Calculated properties

1T-NbS₂ in P-3m1, #164, P = 1 GPa; r2SCAN+rVV10+SOC; density of states within about 0.2 eV of the Fermi level: 0.597 states/eV per atom; mean Fermi velocity: 4.531 10⁵ m/s
hexagonal TiNiGe in P-6m2, #187, at the lattice parameters of TiIrGe; PBEsol; density of states within about 0.2 eV of the Fermi level: 0.738 states/eV per atom; mean Fermi velocity: 2.499 10⁵ m/s; shear modulus (Hill average): 61.18 GPa; Young's modulus (Hill average): 154.3 GPa; elastic constant C11: 195.2 GPa; elastic constant C12: 74.87 GPa
cubic CrFeSi₂ in Fm-3m, #225; PBEsol+SOC; density of states within about 0.2 eV of the Fermi level: 1.159 states/eV per atom; largest spin moment on one atom: 0.823 μB; largest orbital moment on one atom, in size: 0.017 μB
rhombohedral Cr₂Hf₂C₃ in R3m, #160, (10-10)-plane biaxial strain: -1%; TASK (remark: doubtful: the average over energy may be far from the value at the Fermi level itself, and can even change the other way); density of states within about 0.2 eV of the Fermi level: 0.213 states/eV per atom